First-principles data

HSE06 predicts that a vanadium dopant on an Al site in monoclinic ordered In0.125Al0.875N (Cm, no. 8) (chemically ordered alloy, 4b site, 4 N neighbors, mean bond length 1.90 Å) has a nearest-neighbour V–N distance, charge state +2 of 1.79 angstrom, an off-center distance of the V dopant, charge state +2 of 0.02 angstrom, a nearest-neighbour V–N distance, charge state +1 of 1.86 angstrom, an off-center distance of the V dopant, charge state +1 of 0.04 angstrom, a nearest-neighbour V–N distance, charge state 0 of 1.97 angstrom and an off-center distance of the V dopant, charge state 0 of 0.05 angstrom.